First-principles data

compound	system	theory	remark	transition level above valence band of β-Ga2O3 (+4/+3) [eV]
N on O's site near the interface of amorphous Al2O3 on β-Ga2O3(-201)	3.3 Å deep, β-Ga2O3 side of interface 1	TASK	one site in one model; a metastable level in HSE06; an unsure charge correction; the same calculation in HSE06 missed its lab check	0.24